compound  symmetry  case  functional  N(E) within ~0.4 eV of E_F [states/eV per atom]
trigonal WSiC₂  P3m1  P replacing C (next to 4 Si), substituted fraction x = 1/16  PBEsol  0.321
cubic zirconium titanium nitride (Zr₃TiN₄)  Pm-3m  Hf replacing Ti, substituted fraction x = 1/4  PBE  0.362